Computed values

rhombohedral ordered In0.5Al0.5P0.5As0.5(11-20) surface (R3m) (4.1 Å thick film) was studied in GGA-PBEsol, where its conduction band minimum below the vacuum level equals 3.7 eV.